Q: What does SevenNet-l3i5 (machine-learned potential) give for Ti4S5O (C2, no. 5)?
A: The volume is 17 Å3/atom.

Task: estimate the PBEsol result for Y3Pd2Ga (P4/mmm, no. 123).
Answer: formation enthalpy -0.8 eV atom⁻¹

Q: What does LDA give for ZrAlSe (P4/nmm, no. 129)?
A: The formation enthalpy is -0.9 eV atom⁻¹.

Q: What does PBEsol give for CuBOSe (Cc) (at 1.5 GPa)?
A: The volumetric change is -2.279 %.

Task: estimate the PBEsol result for MgCa2S3 (Immm, no. 71) (remark: without LO-TO splitting).
Answer: highest Γ-point phonon frequency 279 cm-1

Q: What does PBEsol give for PtNi2Ga (I-4m2, no. 119)?
A: The DOS within ~0.2 eV of EF is 1.254 states/eV per atom, the average electron speed at the Fermi level is 2.186 10⁵ m/s, the spin polarization ratio near the Fermi energy is -10.53 %, the VRH shear modulus G is 67.20 GPa, the E_VRH is 182.9 GPa and the elastic constant C11 is 274.9 GPa.

Q: What does mBEEF give for Ba2BeN2 (I4/mmm) (+0.75% uniaxial strain along [100])?
A: The strain-induced change in total energy is 0.176 meV/atom and the stress along the uniaxial loading direction (positive for tension) is 0.615 GPa.

Q: What does mTASK give for Al3As2Sb (I-4m2, no. 119) (+0.75% equibiaxial strain in (110))?
A: The calculated bandgap energy is 2.3 eV.

Task: estimate the optB88-vdW result for Ga2B2N2SbAs (Cm, no. 8) (remark: doubtful: it includes the strain energy of another functional's geometry).
Answer: formation enthalpy -0.1 eV atom⁻¹

Task: estimate the HSE06 result for CsRbK2Au2Sb2 (Pm, no. 6).
Answer: calculated bandgap energy 1.6 eV

Q: What does SCAN+rVV10 give for HOF (P212121, no. 19)?
A: The volume is 8 Å3/atom.

Task: estimate the HSE12 result for Mg3Y (Pm-3m).
Answer: volume 26 Å3/atom

Task: estimate the MS0 result for AlGa4N3O3 (Pmm2).
Answer: excess enthalpy over a mechanical mixture of Pmm2 Al5N3O3 and Pmm2 Ga5N3O3 37.69 meV/atom

Task: estimate the HSE06 result for Y2C electride (R-3m) (-1.6% biaxial strain in the (0001) plane) (remark: without LO-TO splitting).
Answer: highest Γ-point phonon frequency 419 cm-1

Q: What does MACE-MPA-0 (machine-learned potential) give for CaSn2As (P4/mmm, no. 123) (remark: without LO-TO splitting)?
A: The highest Γ-point phonon frequency is 148 cm-1.

Task: estimate the r²SCAN result for A15 Mo3Ge.
Answer: lattice parameter a 4.940 Å, crystallographic density Dx 9.928 g/cm^3, nearest-neighbor distance averaged over all atoms 2.543 Å and mean interatomic distance between germanium and its 12 nearest neighbouring atoms 2.762 Å
When Mo3Ge (Pm-3n) is measured, a = 4.93 Å (cubic) and the density is 9.7 g/cm³ (cubic).

Q: What does HSE06 give for TbY2AuZn2 (P-3m1, no. 164)?
A: The magnetic moment is 1.1 μB per atom.

Task: estimate the HSE06 result for B2Al2PSb2As (C2, no. 5).
Answer: calculated minimum direct band gap 0.942 eV

Q: What does HSE06 give for VB3 (R-3m, no. 166)?
A: The bulk modulus is 255 GPa.

Q: What does PBEsol give for TiO2-II (remark: without LO-TO splitting)?
A: The highest Γ-point phonon frequency is 806 cm-1.
Measurements on TiO2 (rutile, P42/mnm) find a highest zone-centre phonon of 826 cm⁻¹ (single crystal, B2g mode).

Task: estimate the LDA (VWN) result for SrSnTe2 (Cm, no. 8).
Answer: calculated bandgap energy 0.8 eV

Task: estimate the PET-OMat-S (machine-learned potential) result for TiMoSi (P-62m, no. 189).
Answer: lowest Γ-point phonon frequency excluding acoustic modes (imaginary reported as negative) 96.14 cm-1

Q: What does LDA give for WO2 (Fm-3m) (at 5 GPa)?
A: The DOS within ~0.2 eV of EF is 1.296 states/eV per atom and the average electron speed at the Fermi level is 2.250 10⁵ m/s.

Q: What does HSE06 give for Y2Se3 (P-3m1, no. 164)?
A: The lowest Γ-point phonon frequency excluding acoustic modes (imaginary reported as negative) is 74.58 cm-1.

Task: estimate the r²SCAN result for CaIr2BP (I4mm).
Answer: resistivity ρ at 300 K 26 micro-ohm cm

Q: What does r2SCAN+rVV10+SOC give for V3Nb5 (P4/mmm, no. 123)?
A: The volume is 16 Å3/atom.

Task: estimate the PET-OMat-S (machine-learned potential) result for In4Ga3AlAs8 (P-4m2, no. 115).
Answer: volume 27 Å3/atom

Task: estimate the PBEsol result for BaSnO3 (R-3c, no. 167) (remark: doubtful).
Answer: mean long-wavelength refractive index 2.228
Experimentally, BaSnO3 (Pm-3m) has a refractive index of 2.07.

Task: estimate the LDA result for Rh2PtGa (P4/mmm, no. 123).
Answer: DOS within ~0.2 eV of EF 0.879 states/eV per atom and average electron speed at the Fermi level 3.794 10⁵ m/s

Q: What does r²SCAN give for Ge3Si3C2 (Pmm2) (at 1.5 GPa)?
A: The lattice parameter a is 3.508 Å, the unit-cell parameter b is 3.547 Å, the unit-cell parameter c is 10.06 Å, the crystallographic density Dx is 4.326 g/cm^3, the nearest-neighbor distance averaged over all atoms is 2.127 Å and the min. Si–1NN distance is 2.012 Å.

Task: estimate the PBEsol result for Ta3Mo3Sb2 (R32, no. 155) (at the lattice parameters of V3Mo3Sb2).
Answer: calculated bandgap energy 0.0 eV

Q: What does PET-OMat-S (machine-learned potential) give for Sc2Au2SnGe (P-4m2, no. 115)?
A: The excess enthalpy over a mechanical mixture of F-43m ScAuSn and F-43m ScAuGe is 11.63 meV/atom.